r2SCAN+SOC predicts that Cu2HgSnTe4 (I-42m) (r2SCAN structure) (remark: without dispersion, so weakly bound layers or chains may lie too far apart; its Fermi surface is small, so slight doping could change this greatly; it has a gap, or nearly one, in some functional, so may be no metal) has a mean Fermi velocity v_F of 3.88 ×10⁵ m/s. r2SCAN meta-GGA predicts that Zn solute at the CSL-matched Cu(111)‖Ru(0001) interface (energetically preferred site, coverage of one solute per 0.72 nm², surface cells matched 13:12, misorientation 16.1°, Ru in-plane strains -2.7% and -2.7%) (remark: an idealized interface, with no sites tried inside the Ru) has a distance from the Zn solute to the nearest Cu atom of 2.42 Å, a distance from the Zn solute to the nearest Ru atom of 2.57 Å, a Bader charge of the Zn solute of 0.25 e and a zinc solute atomic volume from Voronoi analysis of 12.4 Å³. HSE06 hybrid DFT gives Se on O's site in bixbyite In2O3 (Ia-3) (in its lowest form at each charge) (remark: not checked against measurements) a lowest eigenvalue of the elastic dipole tensor in charge state +2, with the Fermi level at the VBM (positive for lattice expansion) of 13.4 eV, a second-largest principal value of the elastic dipole tensor P_ij at q = +2 with the Fermi level at the valence band edge (positive sign for expansion) of 18.1 eV and a largest eigenvalue of the defect force-dipole tensor at charge +2, with the Fermi level at the valence band edge (positive when the defect expands the lattice) of 27.6 eV. r2SCAN meta-GGA predicts that an O atom (bonded to 1 In, 1 Ga and 1 Zn; 2.80 Å from the defect) at an O vacancy holding one H (charge +1; as H on metal; the missing O was bonded to 2 In and 2 Ga; nearest metals Ga at 1.8 Å, Ga at 2.1 Å, In at 2.5 Å, In at 2.5 Å and Zn at 3.2 Å) in amorphous In-Ga-Zn oxide (In:Ga:Zn = 4:2:3) (remark: such values missed their lab check; a learned potential made the glass) has a ¹⁷O NMR quadrupolar coupling parameter C_Q of 5.04 MHz and a quadrupolar asymmetry parameter η_Q of 0.40.